* zinc oxide, pair made of a vacancy on the Zn sublattice and substitutional S on the O site, charge +1, spin 1/2, about C1 symmetry, nucleus: Zn with 4 O at 1.94 to 1.98 Å, 3.57 Å from the atom with the most spin: r2SCAN on HSE06 geometries (remark: the sign means little, as η is near 1) zinc-67 nuclear quadrupole coupling constant (NQCC) -4.04 MHz